{"compound": "rhombohedral Ni2CoTeO6", "space_group": "R3", "method": "r²SCAN+U", "root-mean-square displacement of Ni along one axis at 0 K [Å]": 0.038, "root-mean-square displacement of Co along one axis at 0 K [Å]": 0.041, "root-mean-square displacement of Te along one axis at 0 K [Å]": 0.027, "root-mean-square displacement of O along one axis at 0 K [Å]": 0.052}
{"compound": "monoclinic FeOSe", "space_group": "P21/c", "method": "DFT-r2SCAN", "root-mean-square displacement of Fe along one axis at 0 K [Å]": 0.048, "root-mean-square displacement of O along one axis at 0 K [Å]": 0.061, "root-mean-square displacement of Se along one axis at 0 K [Å]": 0.041}
{"compound": "Rb2CdCl2F2", "space_group": "I4/mmm", "method": "r²SCAN+rVV10", "root-mean-square displacement of Rb along one axis at 0 K [Å]": 0.051, "root-mean-square displacement of Cd along one axis at 0 K [Å]": 0.039, "root-mean-square displacement of Cl along one axis at 0 K [Å]": 0.062, "root-mean-square displacement of F along one axis at 0 K [Å]": 0.073}
{"compound": "tetragonal Zr9S2", "space_group": "I41/amd", "method": "DFT-r2SCAN", "root-mean-square displacement of Zr along one axis at 0 K [Å]": 0.038, "root-mean-square displacement of S along one axis at 0 K [Å]": 0.047}
{"compound": "Fe5B2P", "space_group": "I4/mcm", "method": "DFT-r2SCAN", "root-mean-square displacement of Fe along one axis at 0 K [Å]": 0.039, "root-mean-square displacement of B along one axis at 0 K [Å]": 0.056, "root-mean-square displacement of P along one axis at 0 K [Å]": 0.044}
{"compound": "monoclinic Sr6FeIr2O12", "space_group": "C2/m", "method": "r²SCAN+U", "root-mean-square displacement of Sr along one axis at 0 K [Å]": 0.040, "root-mean-square displacement of Fe along one axis at 0 K [Å]": 0.038, "root-mean-square displacement of Ir along one axis at 0 K [Å]": 0.025, "root-mean-square displacement of O along one axis at 0 K [Å]": 0.061}
{"compound": "tetragonal AgCuCdSiSe4", "space_group": "I-4", "method": "DFT-r2SCAN", "root-mean-square displacement of Ag along one axis at 0 K [Å]": 0.055, "root-mean-square displacement of Cu along one axis at 0 K [Å]": 0.056, "root-mean-square displacement of Cd along one axis at 0 K [Å]": 0.048, "root-mean-square displacement of Si along one axis at 0 K [Å]": 0.049, "root-mean-square displacement of Se along one axis at 0 K [Å]": 0.045}
{"compound": "rhombohedral MgAl2Se2S2", "space_group": "R-3m", "method": "r²SCAN+rVV10", "root-mean-square displacement of Mg along one axis at 0 K [Å]": 0.060, "root-mean-square displacement of Al along one axis at 0 K [Å]": 0.052, "root-mean-square displacement of Se along one axis at 0 K [Å]": 0.043, "root-mean-square displacement of S along one axis at 0 K [Å]": 0.053}